First-principles data

otherwise H-covered Si(110), reaction Ge2H6(g) → Ge2H5* + H* (dissociative adsorption) at two bonded surface atoms (bare Si and bare Si), 1.25 nm² cell by transition-state theory on HSE06-D3(BJ)//r2SCAN+rVV10 with a CCSD(T) cluster correction (remark: r2SCAN+rVV10 missed its lab check on barriers) → log₁₀ of the first-order rate constant for reaction from the adsorbed state, in s⁻¹, at 800 °C 10.3, log₁₀ of the first-order rate constant for reaction from the adsorbed state, in s⁻¹, at 1000 °C 10.7
amorphous 1:1:4 indium-gallium-zinc oxide, 12 Ga atoms, pristine, quenched model 1 by r2SCAN (remark: not checked against measurements; a learned potential made the glass) → one-sigma scatter of initial-state 1s BE shifts among Ga atoms 0.20 eV, lowest initial-state Ga 1s core-level shift (CLS) with respect to the mean binding energy -0.27 eV, max. initial-state Ga 1s BE shift (vs. the mean of these Ga atoms) 0.35 eV